Simulation summary

Within DFT-r2SCAN, a Ga atom (neighbours O at 1.81, 1.85 and 1.89 Å; H at 1.60 Å; nearest metal Ga at 3.18 Å; 1.6 Å from the defect) at an O vacancy holding two H (charge +2; as one H on metal and a hydroxyl; the missing O was bonded to 1 In, 1 Ga and 1 Zn; nearest metals Ga at 1.8 Å, In at 2.4 Å, Zn at 2.5 Å, Zn at 3.0 Å and Ga at 3.6 Å) in InGaZnO4 in the amorphous state (remark: such values missed their lab check; a learned potential made the glass) is found to have a quadrupole interaction constant C_Q of the ⁷¹Ga nucleus of 12.9 MHz and an asymmetry parameter η of the electric field gradient tensor of 0.54.